Simulation summary

| formula | symmetry | system | theory | result |
|---|---|---|---|---|
| beta-PtO2 | - | at 600 K | r2SCAN meta-GGA | median speed (heat carriers along the best direction) 2.9 km/s; median lifetime (heat carriers along the best direction) 19 ps |
| CsPrHgSe3 | Cmcm | at 300 K | r²SCAN+rVV10 | median speed (heat carriers along the worst direction) 1.0 km/s; median lifetime (heat carriers along the worst direction) 18 ps |
| PbS | Pnma | at 300 K | r²SCAN+rVV10 | median speed (heat carriers along the worst direction) 0.82 km/s; median lifetime (heat carriers along the worst direction) 9.8 ps |
| CaNiPt3O8 | R-3m | at 600 K | r²SCAN+U | median speed (heat carriers along the best direction) 2.9 km/s; median lifetime (heat carriers along the best direction) 11 ps |